compound & symmetry & case & experimental value & functional & result \\
\hline
NaLiTe2 & P63/mmc & -1.5% biaxial strain in the (0001) plane & - & GGA-PBE & energy relative to the unstrained structure 2.408 meV per atom; mean in-plane stress σ$_{∥}$ (positive = tensile) -0.873 GPa \\
trigonal barium strontium tin oxide (Ba$_{2}$SrSn$_{3}$O$_{9}$) & P$\bar{3}$m1, no. 164 & - & - & rigid-ion Morse (force field) & elastic stiffness coefficient c$_{44}$ 89.81 GPa; ν$_{VRH}$ 0.252; polycrystalline longitudinal sound velocity 6.336 km/s; shear sound speed (polycrystalline) 3.651 km/s; Debye temperature from elastic constants 502.6 K \\
monoclinic ordered AlAs$_{0.875}$Sb$_{0.125}$ & Pm, no. 6 & [010] axis strained by +2.4%, remaining dimensions unchanged & - & HSEsol & calculated E$_{g}$^dir 1.868 eV \\
cubic ordered Sc$_{0.25}$Al$_{0.75}$N & Pm$\bar{3}$m, no. 221 & +2% uniaxial deformation along [110] & - & GW (G0W0 from PBE) & calculated E$_{g}$ 3.4 eV \\
PtInSn & F-43m & +1.2% uniaxial strain along [001] & - & r²SCAN & calculated E$_{g}$ 0.0 eV \\
monoclinic hafnium zirconium vanadium nitride (HfZr$_{4}$V$_{2}$N$_{7}$) & Cm, no. 8 & - & - & PET-MAD-S 1.6 (machine-learned potential) & shear modulus (VRH average) 124.0 GPa; polycrystalline Young's modulus (Hill) 314.1 GPa; ν$_{VRH}$ 0.267; polycrystalline longitudinal sound velocity 7.026 km/s; shear sound speed (polycrystalline) 3.963 km/s; Debye temperature from elastic constants 587.1 K \\
cubic BaPbLaPO$_{6}$ & F$\bar{4}$3m, no. 216 & - & - & HSE06@PBE & calculated E$_{g}$^dir 4.486 eV \\
tetragonal tantalum disilicide & I4/mmm, no. 139 & - & - & DFT-LDA & near-Fermi-level density of states (DOS, window half-width ≈ 0.2 eV) 0.275 states/eV per atom; ⟨v$_{F}$⟩ 7.655 10⁵ m/s \\
CaAl2HfO6 & Imm2 & at 3 GPa & - & GGA-PBEsol & volume 10 Å^3/atom \\
β-carborundum & - & +2% uniaxial deformation along [110] & unstrained SiC (zincblende, F-43m): electron mass 0.31 m_e & GFN1-xTB (tight binding) & m$_{e}$* 0.44 m_e \\
elpasolite Cs2NaBiF6 & Fm-3m & - & - & GGA-PBEsol & lowest q = 0 optical phonon frequency ν$_{opt}$ (minus sign if imaginary) 46.97 cm⁻¹ \\
rhombohedral V$_{2}$CO & R$\bar{3}$m, no. 166 & at 3 GPa & - & GGA-PBEsol & lattice parameter a 2.915 Å; cell length c 14.53 Å; ρ 6.052 g/cm^3; average nearest-neighbor distance ⟨d$_{NN}$⟩ 2.026 Å; shortest center-to-vertex distance in the V coordination polyhedron 1.974 Å; longest center-to-vertex distance in the V coordination polyhedron 2.183 Å \\